Relaxed structures from a DFT study of the aqueous cleavage of the Si-O bond of SiF3-OSiH3 (a cluster model of SiO2) by H3PO4; no further explicit waters

They can include metastable forms and fragments. Learned potentials proposed many of the starting structures.

The reactants' complex (3 F, 6 H, 5 O, 1 P and 2 Si atoms, singlet), relaxed in B3LYP-D4 in a continuum of water:
17
pbc="F F F"
F -0.86 2.716 0.305
Si -0.651 1.943 -1.062
F 0.892 1.627 -1.256
F -0.962 3.039 -2.177
O -1.622 0.722 -1.307
Si -2.232 -0.771 -0.891
O 1.807 -1.335 -0.097
P 1.279 -0.544 1.169
O 2.492 0.407 1.499
O 1.258 -1.528 2.399
O -0.039 0.09 1
H -3.283 -1.053 -1.893
H -2.824 -0.714 0.46
H -1.167 -1.791 -0.983
H 1.139 -1.868 -0.565
H 2.696 1.087 0.831
H 2.077 -2.028 2.567

The products' complex (3 F, 6 H, 5 O, 1 P and 2 Si atoms, singlet), relaxed in B3LYP-D4 in a continuum of water:
17
pbc="F F F"
F -2.132 -0.156 -1.736
Si -0.593 0.027 -2.028
F -0.132 1.436 -1.485
F -0.417 0.045 -3.597
O -1.101 0.21 1.19
Si -0.749 1.736 1.802
O 0.493 -1.824 0.992
P 1.298 -1.727 -0.332
O 1.906 -2.986 -0.773
O 0.262 -1.178 -1.422
O 2.286 -0.52 -0.089
H 0.709 1.878 1.631
H -1.127 1.803 3.233
H -1.49 2.763 1.037
H -0.136 -1.051 1.176
H -2.025 -0.092 1.187
H 2.949 -0.366 -0.787

An intermediate (3 F, 6 H, 5 O, 1 P and 2 Si atoms, singlet), relaxed in B3LYP-D4 in a continuum of water:
17
pbc="F F F"
F 2.562 0.352 0.175
Si 1.121 0.664 0.843
F 1.71 0.332 2.375
F 0.78 2.191 1.258
O -0.038 -0.52 0.94
Si -0.39 -1.606 2.172
O 0.541 1.101 -0.842
P -0.421 0.658 -1.913
O -1.326 -0.483 -1.363
O 0.276 0.207 -3.23
O -1.292 1.819 -2.473
H -0.79 -0.879 3.395
H -1.524 -2.404 1.655
H 0.775 -2.479 2.43
H -1.831 2.314 -1.828
H -1.04 -0.714 -0.432
H 0.884 -0.552 -3.161

An intermediate (3 F, 6 H, 5 O, 1 P and 2 Si atoms, singlet), relaxed in B3LYP-D4 in a continuum of water:
17
pbc="F F F"
F -0.841 -0.412 2.307
Si -1.308 -0.139 0.79
F -2.714 0.59 1.231
F -2.082 -1.336 0.027
O 0.275 -1.023 0.23
Si 0.571 -2.702 0.116
O 0.792 3.215 0.146
P 0.494 1.894 -0.637
O 1.607 0.909 -0.705
O 0.028 2.516 -1.995
O -0.767 1.234 0.023
H 2.036 -2.85 0.216
H -0.139 -3.317 1.252
H 0.064 -3.192 -1.18
H 1.175 3.106 1.036
H 0.98 -0.377 -0.147
H -0.17 1.885 -2.71
